Simulation summary

Sn4AuNi (space group P4/mmm, #123) by optB88-vdW -> density of electronic states g(E) within roughly 0.4 eV on either side of the Fermi level 0.475 states/eV per atom
Nb3CN2 (space group Amm2, #38) by HSE06 -> density of electronic states g(E) within roughly 0.4 eV on either side of the Fermi level 0.189 states/eV per atom
FeCa2BaO5 (space group Immm, #71) by r2SCAN -> density of electronic states g(E) within roughly 0.4 eV on either side of the Fermi level 0.193 states/eV per atom, DOS spin polarization near EF 79.45 %, frequency of the highest optical mode at Γ in the computed cell 587.9 cm^-1, largest single-site spin moment (m_max) 3.340 μB
Ga3PdIr2 (space group P4/mmm, #123) by SCAN -> density of electronic states g(E) within roughly 0.4 eV on either side of the Fermi level 0.239 states/eV per atom